Calculated properties

According to AM05, Ba4Sb3AsO14 (C2/m) (remark: doubtful: it includes the strain energy of another functional's geometry) has an energy of mixing from Ba2Sb2O7 and Ba2As2O7 in the Imma structure of -7.174 meV/atom.